substrate-free HfO2 film with a thickness of 8 cation layers, cut parallel to the (110) plane of the polar Pca21 crystal, polarization along c, NH3 adsorbed on both sides, 3 per side per 36 Å² surface cell by r2SCAN+rVV10 (remark: not checked against measurements) => mean bond length of NH2 bound to 2 cations (at the surface) 2.29 Å, mean Bader charge of NH2 bound to 2 cations (at the surface) -0.62 e, mean Bader charge of NH3 bound to no cations (at the surface) -0.01 e, mean bond length of NH3 bound to 1 cation (at the surface) 2.32 Å, mean Bader charge of NH3 bound to 1 cation (at the surface) 0.06 e, mean bond length of O bound to 3 cations (at the surface) 2.10 Å